RPBE//rev-vdW-DF2 predicts that the reaction Ru(chd)(CO)3* → Ru(cyclo[CH2CHCHCHCHCH])(CO)3* + H* on Al-terminated RuAl(100) precovered with 6.2 CH3 per nm² (1.61 nm² cell, chd: 1,3-cyclohexadiene) (remark: the barrier may be too high, as the path starts above the reactants' lowest state; the reactant is unbound in this method, so this means little) has an activation barrier relative to the adsorbed reactant of 4.42 eV.
ωB97X-D3(BJ) predicts that the transition state of the gas-phase addition WO2Cl2 + SiH3N(CH3)2 → WO(N(CH3)2)(SiH3O)Cl2 (reaction path with spin multiplicity 1) has a magnitude of ν_imag of 238 cm⁻¹ and a Hirshfeld group charge Q of the atoms originating from the first reactant of -0.06 e.
r2SCAN ΔSCF on r2SCAN+rVV10 geometries gives a surface Si atom (bonded to 3 Si, and to F of the adsorbate; 2.9 Å below the adsorbate-free surface's top heavy atom) beside reacted SF4 (split into F2S (with no bond to the surface) and 2 × F (on Si)) on OH/H-terminated Si(100)-(2×1) (one of each per dimer, all OH on the same side of the dimer row) (θ = 0.85 nm⁻²) (remark: its lab check passed, but had no case like this; the surface is metastable, as it has a lower form; other products may be lower) a Si 2p3/2 core-level binding energy (CLBE, from the surface's pre-adsorption vacuum level, aligned to one measured peak) of 104.59 eV, a Si 2p3/2 relative binding energy (substrate line set to zero) of 1.02 eV, an initial-state contribution to the Si 2p3/2 core-level shift relative to the substrate peak of 0.66 eV and a Si 2p3/2 XPS shift due to final-state effects, measured from the substrate's own peak of 0.36 eV.
r2SCAN+rVV10 on r2SCAN geometries gives (100) cleavage with Al replacing Mo atoms at the fracture plane in molybdenum (Mo) (#229) (aluminum sheet concentration 2.52/nm², equivalent to 1 in every 4 primitive planar cells, neutral supercell, split at an interlayer distance of 1.58 Å) (remark: not checked against measurements; r2SCAN probably overstates the clean faces' magnetism) a change in rigid work of separation per Al atom relative to the pure crystal of -1.61 eV, a rigid-block cohesive strength estimated at the separation of maximum traction in r2SCAN of 42.3 GPa and an estimated change in peak cohesive stress (σ_max − σ_max,pure)/σ_max,pure at the r2SCAN peak-traction opening of -5.2 %.
r2SCAN+rVV10 predicts that a single Cr adatom on Au(100) (remark: this method missed its lab check on barriers) has a surface migration energy by the hopping mechanism, easiest direction of 0.690 eV and an Ea for exchange with a surface atom of 0.315 eV.
DD-r2SCAN gives C on O's site next to F on O's site in α-quartz SiO2 (P3221) (net spin 1 μB at charge 0 and 0 μB at charge -1) a configuration coordinate displacement ΔQ for the 0/-1 transition of 1.61 amu^½ Å and a maximum ionic displacement between the 0 and -1 charge states of 0.10 Å.
GGA-PBEsol predicts that the band of the C-O stretch of CO bonded to Ru (the higher in wavenumber of 2 such; one mode per cell) at the reacting site after the step Ru(chd)(CO)3 → Ru(chd)(CO)2* + CO (chd = 1,3-cyclohexadiene) on hydroxylated α-Al2O3(0001), with 15.3 bridging OH per nm² (1.4 nm² cell) (remark: the product may have lower forms) has a ⟨d⟩ of the stretching bonds of 1.166 Å.
r²SCAN gives a Be(Hf) center in hafnium (Hf) (#194) (remark: not checked against measurements) a dissolution energy of Be, referenced to bulk Be of 0.93 eV.